First-principles data

Calculations on Cd incorporated on the Al sublattice in AlNb$_2$C MAX phase (Cd doping level: 25%) with OFR2 yield an electronic density of states near the Fermi level (within about 0.4 eV) of 0.419 states/eV per atom.
With r2SCAN, we obtain for a neutral vacancy on the Y sublattice (next to 3 Ge and 3 Te) in GaY$_8$Ge$_3$Te$_4$ [R$\bar{3}$m, No. 166] (32-atom supercell) an electronic density of states near the Fermi level (within about 0.4 eV) of 0.526 states/eV per atom.
Calculations on a neutral vacancy on the Al sublattice in Al$_3$RhCa$_2$ [R$\bar{3}$m, No. 166] (24-atom supercell) with LDA yield an electronic density of states near the Fermi level (within about 0.4 eV) of 0.553 states/eV per atom.
With r2SCAN, we obtain for PdK$_2$SSe [Cm, No. 8] (remark: doubtful) an average electron effective mass of 0.61 mₑ.